compound, space group, method, volume per atom [Å3/atom]
Rb2Mg2H4ClF, I4/mmm, LDA, 15.0
Ba2PtCuSb2, P-6m2, PBEsol, 28.5
KLiBe2P2, C2/m, r²SCAN+rVV10, 17.0
TiV2Mo, Fm-3m, BEEF-vdW, 14.8